Within PBE, FeCo2Zn intermetallic in Fm-3m is found to have a theoretical band gap Eg of 0.00 eV. Within r2SCAN, YNO4 in I41/amd is found to have a theoretical band gap Eg of 4.26 eV. Within r2SCAN, NaBaBi intermetallic in P-62m is found to have a theoretical band gap Eg of 0.87 eV. HgAl2PoTe3 in Cm was studied in r2SCAN+rVV10, where its theoretical band gap Eg equals 1.55 eV. thulium indium oxide (TmInO3) in R32 was studied in HSE06 (remark: 4f levels left out), where its theoretical band gap Eg equals 4.18 eV. Within r2SCAN+rVV10, AsIO6 in R3 is found to have a theoretical band gap Eg of 3.03 eV. ScMn6Ga2Ge4 in P6/mmm was studied in r2SCAN, where its theoretical band gap Eg equals 0.00 eV. Within r2SCAN, TiNb2Al intermetallic in I4/mmm is found to have a theoretical band gap Eg of 0.00 eV.